First-principles data

DFT-r2SCAN predicts that Mn on Ga's site next to P on N's site in wurtzite GaN (P63mc) (charge 0, C3v symmetry) has a phosphorus–manganese bond distance in the defect center of 2.213 Å and a total magnetic moment (spin contribution) of 4 Bohr magnetons.